DFT results

With DD-RSH-CAM, we obtain for Ni_W in 2H-WS2 [P6_3/mmc, no. 194] (remark: this method missed its lab check) a highest stable charge of 0.00 e. Calculations on Au_In in zinc-blende InP with r²SCAN+rVV10 with HSE06 band edges yield a highest stable charge of 0.00 e and a lowest stable charge of -2 e. Calculations on Al_Dy in Dy2O3 [Ia-3, no. 206] (substitutional site 8a, coordination number 6 with O ligands, mean bond length at the site 2.28 Å) with HSE06 hybrid DFT (remark: a charge may not be stable; a further charge may be stable) yield a highest stable charge of 4 e. With HSE06 hybrid DFT, we obtain for C_i in monoclinic ZrO2 (remark: a further charge may be stable; a lower state may be missing; this method missed its lab check) a highest stable charge of 4 e and a lowest stable charge of 0.00 e. With DD-RSH-CAM, we obtain for Y on Zn's site in zinc-blende ZnSe [F-43m] (remark: this method missed its lab check) a highest stable charge of 1 e and a lowest stable charge of 0.00 e. Calculations on F_i in rhombohedral Sb2Te3 [R-3m, no. 166] with HSE06 hybrid DFT (remark: a lower state may be missing; this method missed its lab check) yield a highest stable charge of 0.00 e and a lowest stable charge of -1 e. Calculations on As_Cd in hawleyite (CdS) with DD-RSH-CAM (remark: a further charge may be stable) yield a highest stable charge of 3 e and a lowest stable charge of 0.00 e. With r²SCAN with HSE06 band edges, we obtain for O_i in zinc-blende AlAs (remark: a further charge may be stable; a lower state may be missing) a highest stable charge of 0.00 e and a lowest stable charge of -2 e.